First-principles data

Formula & Space group & System & Functional & Energy relative to the unstrained cell [meV/atom] & Mean in-plane stress, positive in tension [GPa] \\
\hline
mercuric sulfide & P63mc & +1.5% biaxial strain in the (0001) plane & PET-MAD-S 1.6 (machine-learned potential) & 3.012 & 1.242 \\